When NV⁻ in 3C-SiC at (−1, −1, −1)% strain is calculated with PBE, the ZPL is 1.140 eV, the spontaneous emission lifetime is 66.4 ns and the Δμz is 1.01 D.
When the H₂N–Si(μ-CH₂)Si–OH dimer structure strained by +0.5% is calculated with PBE, the sum of the strain and steric energies is 0.13 eV per dimer.
We ran PBEsol on InP on −1%-strained AlGa₃Sb₄ (cation first) and found that its magnitude of the lattice strain in the barrier layer is 3.13 %.
We ran r2SCAN on U2Fe4GeSi3 (space group Amm2) and found that its max. atomic moment is 2.60 Bohr magnetons, its magnetization is 0.33 T, its absolute DOS spin polarization at EF is 33 % and its FM stabilisation energy against the most favourable competing order is -63 meV per magnetic atom.